Simulation summary

Q: What does DFT-LDA give for MgIn2Ga (space group I-4m2, tetragonal)?
A: The density of states within about 0.2 eV of the Fermi level is 0.371 states/eV per atom and the mean Fermi velocity is 12.84 10⁵ m/s.

Task: estimate the r2SCAN meta-GGA result for CoIr2In3 (space group P-3m1, trigonal).
Answer: density of states within about 0.2 eV of the Fermi level 0.364 states/eV per atom, spin polarisation near the Fermi level 26.90 % and largest spin moment on one atom 1.585 μB

Q: What does PET-OMAD-S (machine-learned potential) give for Pd5Au4 (space group C2/m, monoclinic)?
A: The energy of formation is -0.1 eV per atom.

Task: estimate the HSE06 hybrid DFT result for Hf2InP (space group P63/mmc) (remark: doubtful: it includes the strain energy of another functional's geometry).
Answer: energy of formation -0.9 eV per atom

Q: What does PET-MAD-S 1.6 (machine-learned potential) give for ZrTiGe (space group P-62m, hexagonal)?
A: The volume is 19 Å³ per atom.

Q: What does HSE06 hybrid DFT give for Be2Si2P3Sb (space group C2, monoclinic)?
A: The theoretical band gap is 1.4 eV.

Q: What does MGGAC give for Rh2Pd3Pt3 (space group C222, orthorhombic)?
A: The reflectance at 589 nm is 78.97 %, the refractive index at 589 nm is 2.035, the extinction coefficient at 589 nm is 5.431, the refractive index at 193 nm is 0.874 and the extinction coefficient at 193 nm is 1.663.

Task: estimate the DFT-LDA result for ordered Sn0.5Si0.5P (space group I-42d, tetragonal).
Answer: theoretical band gap 0.0 eV

Q: What does r2SCAN meta-GGA give for PbSi4O9 (space group C2, monoclinic) (remark: doubtful)?
A: The mean electron mass is 1.34 electron masses.

Q: What does r2SCAN meta-GGA give for ScCr2B6 (space group P6/mmm, hexagonal)?
A: The transverse speed of sound in a polycrystal is 6.604 km/s and the elastic Debye temperature is 1058 K.

Q: What does SCAN give for Sr2NiTaO6 (space group Fm-3m, cubic)?
A: The net moment is 0.1 μB per atom.

Q: What does SevenNet-0 (machine-learned potential) give for Ni2Co7 (space group Immm, orthorhombic) (+2% biaxial strain in the (100) plane, other dimensions held)?
A: The energy relative to the unstrained cell is 9.826 meV/atom and the mean in-plane stress, positive in tension is 7.271 GPa.

Q: What does HSE12s give for CaAu2 (space group P6/mmm, hexagonal)?
A: The density of states within about 0.2 eV of the Fermi level is 0.273 states/eV per atom.

Q: What does GGA-PBEsol give for A15 V3Co (+1% uniaxial strain along [110]) (remark: doubtful: the average over energy may be far from the value at the Fermi level itself, and can even change the other way)?
A: The density of states within about 0.2 eV of the Fermi level is 0.775 states/eV per atom.

Task: estimate the SevenNet-0 (machine-learned potential) result for BaSrCdLaTe4 (space group Imma, orthorhombic) (Imma order with 100% unlike pairs).
Answer: transverse speed of sound in a polycrystal 1.500 km/s and elastic Debye temperature 151.2 K

Task: estimate the SevenNet-l3i5 (machine-learned potential) result for VCrMoMn (space group P4_2/mmc, tetragonal).
Answer: bulk modulus 228 GPa

Task: estimate the GGA-PBEsol result for CaC2 (space group I4/mmm) (+4.5% biaxial strain in the (001) plane).
Answer: mean electron mass 0.45 electron masses

Task: estimate the DFT-LDA result for MnGeSe4 (space group P2/m, monoclinic) (spins alternating (100) planes).
Answer: net moment 0.0 μB per atom

Task: estimate the r2SCAN+rVV10 result for MnFe2Pb3 (space group Cmmm, orthorhombic).
Answer: energy of formation 0.2 eV per atom

Q: What does r2SCAN meta-GGA give for Ga5Al3As8 (space group R3m) (+0.5% uniaxial strain along [11-20])?
A: The lattice constant c is 78.49 Å, the density is 4.671 g/cm³, the mean distance to the nearest neighbour is 2.455 Å, the shortest distance from As to its first shell of neighbours is 2.451 Å, the longest distance from As to its first shell of neighbours is 2.463 Å and the mean transverse strain is -0.113 %.

Q: What does r2SCAN meta-GGA give for Ta2Nb2SiC2 (space group R3m, rhombohedral)?
A: The density of states within about 0.2 eV of the Fermi level is 0.594 states/eV per atom.

Task: estimate the SOGGA result for Mo4Mn5CrFe2 (space group C2/m, monoclinic).
Answer: density of states within about 0.4 eV of the Fermi level 1.234 states/eV per atom

Task: estimate the BEEF-vdW result for TaTiPt10 (space group C2/m, monoclinic).
Answer: theoretical band gap 0.0 eV

Q: What does r2SCAN+D3(BJ) give for Ta2SiSeTe (space group P3m1, trigonal)?
A: The density of states within about 0.2 eV of the Fermi level is 0.252 states/eV per atom.